| Crystal | Symmetry | System | Theory | Small-strain Young's modulus [GPa] |
|---|---|---|---|---|
| lithium tantalum oxide LiTaO3 | R3c, rhombohedral | LiNbO3-type structure, in compression along [2-1-10], other stresses relaxed | r2SCAN | 216 |
| aluminum oxide Al2O3 | R-3c, rhombohedral | corundum-type structure, in tension along [10-1-1], other stresses relaxed | r2SCAN | 386 |
| Ru | Fm-3m, cubic | in tension along [111], other stresses relaxed | r2SCAN | 610 |
| nickel silicide NiSi | Pnma, orthorhombic | MnP-type structure, axes b < a < c, in tension along [101], other stresses relaxed | r2SCAN | 190 |
| Si3N4 | P63/m, hexagonal | β-Si3N4-type structure, in tension along [2-1-10], other stresses relaxed | r2SCAN | 345 |
| SiO2 | P3121 | α-quartz structure, in compression along [10-10], other stresses relaxed | r2SCAN | 76 |
| indium phosphide InP | F-43m, cubic | in tension along [211], other stresses relaxed | r2SCAN | 92 |
| RuAl | Pm-3m | in tension along [110], other stresses relaxed | r2SCAN | 306 |
| cobalt silicide CoSi2 | Fm-3m, cubic | fluorite-type structure, in tension along [111], other stresses relaxed | r2SCAN | 265 |
| cerium oxide CeO2 | Fm-3m, cubic | fluorite-type structure, in tension along [111], other stresses relaxed | r2SCAN | 150 |
| gallium oxide Ga2O3 | C2/m, monoclinic | β-gallia-type structure, axes b < c < a, β = 104°, in tension along [10-1], other stresses relaxed | r2SCAN | 210 |
| AlN | P63mc | wurtzite structure, in tension along [10-11], other stresses relaxed | r2SCAN | 316 |